Formula & Space group & Case & Functional & Remark & Result \\
\hline
monoclinic zirconia & - & Te substitutional on O, charge +2, on the O site with 3 Zr at 2.05 to 2.16 Å & DFT-r2SCAN & such values missed their lab check & initial-state O 1s core-level shift ΔE$_{B}$ with respect to the perfect crystal for the atom at 2.4 Å from the defect centre 1.16 eV; initial-state O 1s core-level shift ΔE$_{B}$ with respect to the perfect crystal for the atom at 2.5 Å from the defect centre 1.02 eV; initial-state O 1s core-level shift ΔE$_{B}$ with respect to the perfect crystal for the atom at 2.7 Å from the defect centre 0.64 eV; mean initial-state O 1s binding energy shift of 2 atoms at 2.8 Å from the defect centre, relative to the pristine crystal 0.53 eV; oxygen 1s initial-state core-level shift (CLS) in binding energy with respect to the pristine crystal, for the one atom with the lower value among 2 inequivalent types 2.9 Å from the center of the defect 0.09 eV; initial-state O 1s core-level binding energy shift relative to the pristine crystal for an atom 2.9 Å from the defect center (higher value of 2 inequivalent site types at that distance) 0.40 eV \\
ordered Hf$_{0.5}$Zr$_{0.5}$O$_{2}$ & P-1 & Co substitutional on Hf, an ordered alloy & DD-RSH-CAM & a further charge may be stable; this method missed its lab check & highest stable charge state 2 e; minimum stable charge q$_{min}$ -2 e \\